Simulation summary

Within MACE-MPA-0 (machine-learned potential), NaHgSbSe₄ (space group I4̄) (remark: doubtful: it relaxed to a cell whose proportions differ from the given one's by over 8%; without LO-TO splitting) is found to have a top zone-centre optical mode of 230 1/cm. Within PBEsol, Al₇As₂Sb₅ (space group R3m) (+1% [112̄0] uniaxial strain) (remark: without LO-TO splitting) is found to have a top zone-centre optical mode of 358 1/cm. Within PET-MAD-S 1.6 (machine-learned potential), Nb₂TiMo (space group C2/m) (remark: without LO-TO splitting) is found to have a top zone-centre optical mode of 215 1/cm. Within HSE06, ordered HgS₀.₂₅Se₀.₅Te₀.₂₅ (space group C2/m) (remark: without LO-TO splitting) is found to have a top zone-centre optical mode of 180 1/cm.